First-principles data

CuAuPtTi [I4̄m2], neutral V_Au center, 32-atom host supercell by r2SCAN => average DOS within approximately ±0.4 eV of the Fermi level 0.589 states/eV per atom
Rh₄ZrY₃ [P4/mmm] by r2SCAN => length of lattice vector a 3.351 Å, length of lattice vector c 13.83 Å
Mg8La [I4/mmm] by LDA (remark: doubtful: it includes the strain energy of another functional's geometry) => formation energy per atom -0.02 eV atom⁻¹
In₂ZnPd₃ [P4/mmm], (101)-oriented surface, 12.0 Å thick by r2SCAN => average DOS within approximately ±0.2 eV of the Fermi level 0.358 states/eV per atom